Q: What does DFT (PBEsol) give for CSi3 (space group P-4m2) (remark: without LO-TO splitting)?
A: The highest phonon wavenumber at q = 0 (without LO–TO splitting) is 627 cm^-1.